Q: What does DFT (r2SCAN) give for Th$_{3}$CrN$_{6}$ [Cmc2$_{1}$]?
A: The minimum Cr–N interatomic distance is 1.73 Å and the minimum Th–N interatomic distance is 2.28 Å.

Task: estimate the r²SCAN+rVV10 result for Hg3PaSe2Br6 [C2/m].
Answer: minimum Hg–Se interatomic distance 2.51 Å and minimum Pa–Br interatomic distance 2.70 Å

Task: estimate the r²SCAN+rVV10 result for Pb$_{3}$Na$_{2}$Br$_{8}$ [C2/m].
Answer: minimum Na–Br interatomic distance 2.88 Å and minimum Pb–Br interatomic distance 2.94 Å

Q: What does DFT (r2SCAN) give for AlRu$_{3}$La$_{3}$ [Cmcm]?
A: The minimum Ru–Al interatomic distance is 2.55 Å, the shortest Ru–Ru distance is 2.77 Å and the minimum La–Ru interatomic distance is 2.90 Å.

Q: What does r²SCAN+U give for MnNi$_{3}$Li$_{3}$O$_{8}$ [P$\bar{1}$]?
A: The minimum Ni–O interatomic distance is 1.86 Å, the minimum Mn–O interatomic distance is 1.92 Å and the minimum Li–O interatomic distance is 2.02 Å.

Task: estimate the r²SCAN+rVV10 result for C2H8N4O4S2 [P-1].
Answer: minimum H–O interatomic distance 1.00 Å, minimum H–N interatomic distance 1.01 Å, minimum C–N interatomic distance 1.32 Å, minimum O–S interatomic distance 1.46 Å and minimum C–S interatomic distance 1.67 Å

Q: What does DFT (r2SCAN) give for Sn$_{4}$CuPd$_{3}$Y$_{2}$ [P$\bar{4}$m2]?
A: The minimum Pd–Sn interatomic distance is 2.57 Å, the minimum Cu–Sn interatomic distance is 2.62 Å and the minimum Y–Sn interatomic distance is 3.31 Å.

Task: estimate the DFT (r2SCAN) result for RhAl7 [Fm-3m].
Answer: shortest Al–Al distance 2.77 Å and minimum Rh–Al interatomic distance 2.77 Å

Task: estimate the r²SCAN+rVV10 result for BiSnZnSb [R3m].
Answer: minimum Zn–Bi interatomic distance 2.66 Å, minimum Zn–Sb interatomic distance 2.70 Å and minimum Sn–Bi interatomic distance 2.88 Å

Task: estimate the r²SCAN+rVV10 result for C$_{36}$H$_{22}$F$_{10}$ [P$\bar{1}$].
Answer: minimum C–H interatomic distance 1.08 Å, minimum C–F interatomic distance 1.33 Å and shortest C–C distance 1.36 Å

Q: What does DFT (r2SCAN) give for YNa$_{3}$F$_{7}$ [Cm]?
A: The minimum Y–F interatomic distance is 2.16 Å and the minimum Na–F interatomic distance is 2.24 Å.

Task: estimate the r²SCAN+rVV10 result for PuRbH$_{2}$Cl$_{8}$ [P$\bar{1}$].
Answer: minimum H–Cl interatomic distance 1.30 Å, minimum Pu–Cl interatomic distance 2.50 Å and minimum Rb–Cl interatomic distance 3.23 Å